Formula & Symmetry & Case & Method & Remark & Formation energy [eV per atom] \\
\hline
CdRhCl6 & R-3 & - & DFT-r2SCAN & - & -0.84 \\
trigonal ordered Ta0.5Nb0.5WCo4 & P3m1 & - & WC & doubtful: it includes the strain energy of another functional's geometry & -0.10 \\
orthorhombic chromium zirconium tantalum carbide (CrZrTaC3) & Imm2 & - & DFT-PBEsol & - & -0.40 \\
monoclinic RhSb3Se3S5 & Cm & - & DFT-HSE06 & doubtful: it includes the strain energy of another functional's geometry & -0.23 \\
monoclinic ordered Sn1.5Ge3.5Pb & Cm & - & DFT-r2SCAN & - & 0.16 \\
rhombohedral SrPtCuZn intermetallic & R3m & - & DFT-PBEsol & - & -0.45 \\
Pb2CdSTe2 & I4/mmm & - & DFT-r2SCAN & - & -0.48 \\
monoclinic BaSiN2O8 & C2/m & - & SevenNet-0 (machine-learned potential) & - & -1.05 \\
Ti5In & Cmmm & - & DFT-PBEsol & - & -0.10 \\
Heusler PrAg2In & - & - & DFT-PBEsol & not the ground state & -0.29 \\
Ti5W & Amm2 & - & DFT-PBEsol & - & 0.05 \\
monoclinic calcium tin oxide (CaSn2O5) & C2/c & - & DFT-r2SCAN & - & -2.16 \\
Ca2MnWO6 & P21/c & - & DFT-r2SCAN & doubtful: it includes the strain energy of another functional's geometry & -2.82 \\
hexagonal hafnium copper silicide (HfCuSi) & P63/mmc & - & DFT-PBEsol & - & -0.61 \\
tetragonal titanium cobalt germanide (TiCo5Ge4) & P4/mmm & - & PET-OMat-S (machine-learned potential) & - & -0.14 \\
trigonal calcium sodium selenide (CaNa2Se2) & P-3m1 & - & vdW-DF3-opt1 & doubtful: it includes the strain energy of another functional's geometry & -1.46 \\
orthorhombic VMoNi14 intermetallic & Imm2 & - & SOGGA & doubtful: it includes the strain energy of another functional's geometry & -0.06 \\
tetragonal lead mercury sulfide (PbHg4S5) & I4/mmm & - & N12 & - & 0.02 \\
trigonal Pb3SeTe2 & P-3m1 & - & vdW-DF-C09 & - & -0.47 \\
tetragonal samarium bismuth oxide (Sm2BiO2) & I4/mmm & - & DFT-PBEsol & - & -2.48 \\
orthorhombic rhenium molybdenum selenide (ReMoSe4) & Cmm2 & - & DFT-r2SCAN & doubtful: it includes the strain energy of another functional's geometry & -0.46 \\
monoclinic CsVS2O8 & C2/m & - & DFT-r2SCAN & - & -1.97 \\
monoclinic lead tin magnesium selenide (PbSn4MgSe6) & P2/m & - & DFT-PBEsol & - & -0.57 \\
orthorhombic niobium molybdenum selenide (NbMoSe4) & Cmm2 & - & vdW-DF-cx & doubtful: it includes the strain energy of another functional's geometry & -0.79 \\
rhombohedral Ru4NbC3N2 & R-3m & - & DFT-r2SCAN & - & 0.37 \\
tetragonal Rh4CoAl5 intermetallic & P4/mmm & - & DFT-PBEsol & - & -1.00 \\
tetragonal NbW5Mo2 intermetallic & P4/mmm & - & PET-OMat-S (machine-learned potential) & - & -0.03 \\
tetragonal lead cadmium selenide (Pb3CdSe4) & I4/mmm & I4mm order & DFT-HSE06 & doubtful: it includes the strain energy of another functional's geometry & -0.58 \\
tetragonal SrAu3Ga intermetallic & I4mm & - & vdW-DF3-opt2 & doubtful: it includes the strain energy of another functional's geometry & -0.55 \\
MgZn3S3Te & P3m1 & - & DFT-r2SCAN & - & -0.98 \\
tetragonal Pt4NiCuGa2 intermetallic & P4/mmm & - & PET-OMat-S (machine-learned potential) & - & -0.42 \\
monoclinic barium bismuth oxide (BaBi2O6) & C2/c & - & DFT-r2SCAN & - & -1.50 \\